Computed values

LAK on r2SCAN geometries predicts that an O atom (bonded to 2 In and 2 Ga; to 1 In and 2 Ga without the defect; 3.62 Å from the defect) at an O vacancy (charge +2; the missing O was bonded to 2 Ga and 1 Zn; nearest metals Zn at 1.6 Å, Ga at 2.3 Å, Ga at 2.3 Å, Ga at 2.6 Å and Ga at 3.2 Å) in amorphous InGaZnO4 (remark: such values missed their lab check; a learned potential made the glass) has a quadrupole coupling C_Q of ¹⁷O of 4.46 MHz.